crystal & case & functional & average in-plane Young's modulus Y_2D [N/m] \\
\hline
tungsten ditelluride & 2D sheet & PBE & 86.09 \\
GaS & sheet & PBE & 78.12 \\
cadmium bromide & 2D sheet & PBEsol & 25.29 \\
SnSSe & sheet & LDA & 67.32 \\